Computed values

r2SCAN+rVV10, against HSE06's band edges run on Ag3Hg2In3Te8 (P-4), interstitial C finished: depth of the donor charge transition level from the CBM = 0.46 eV, trap depth of the deepest defect level, relative to the nearest band edge = 0.23 eV
r2SCAN+rVV10, against HSE06's band edges run on beta-GaS (P63/mmc), interstitial Co finished: depth of the donor charge transition level from the CBM = 1.33 eV, acceptor transition level relative to the valence band maximum = 2.03 eV, trap depth of the deepest defect level, relative to the nearest band edge = 1.07 eV